- HfRbCsCl4Br2 [I-4m2, no. 119]: SevenNet-l3i5 (machine-learned potential) (remark: doubtful: the cell and its end members may not have kept one structure) energy of mixing from Rb2HfCl4Br2 and Cs2HfCl4Br2 in the I4/mmm structure 1.656 meV/atom